Crystal; System; Functional; Remark; Result
dissociation of adsorbed SiBr2N(CH3)2 into adsorbed N(CH3)2 and SiBr2 on the Si-terminated (112) surface of tetragonal MoSi2; -; rev-vdW-DF2; -; "N–Si distance in the transition state, breaking bond 2.70 Å; magnitude of the TS imaginary frequency with the slab atoms held fixed 40 cm-1; q_ads(TS), net Bader charge -0.70 e; ZPE difference between transition state and initial state -0.05 eV"
decomposition of adsorbed SiH2N(C(CH3)(NCH3))(CH3) to adsorbed N,N'-dimethylacetamidinate and adsorbed SiH2 over Ru(10-15); Me-amd: N,N'-dimethylacetamidinate; rev-vdW-DF2; further bonds break past the saddle; "N–Si distance in the transition state, breaking bond 2.31 Å; magnitude of the TS imaginary frequency with the slab atoms held fixed 145 cm-1; q_ads(TS), net Bader charge -0.03 e; ZPE difference between transition state and initial state -0.06 eV"
the reaction SiCl2N(CH3)2* → N(CH3)2* + SiCl2* on Si-terminated MnP-type RhSi(011) (axes b < a < c); -; rev-vdW-DF2; -; "N–Si distance in the transition state, breaking bond 2.57 Å; magnitude of the TS imaginary frequency with the slab atoms held fixed 176 cm-1; q_ads(TS), net Bader charge -0.31 e; ZPE difference between transition state and initial state -0.05 eV"
reaction SiN(CH3)2* + H* → HN(CH3)2* + Si* on Si/Ti-terminated C54-TiSi2(131) (axes a < b < c); -; rev-vdW-DF2; -; "N–Si distance in the transition state, breaking bond 3.39 Å; N-H separation at the saddle point for the nascent bond 1.54 Å; magnitude of the TS imaginary frequency with the slab atoms held fixed 1052 cm-1; q_ads(TS), net Bader charge -0.57 e; ZPE difference between transition state and initial state -0.07 eV"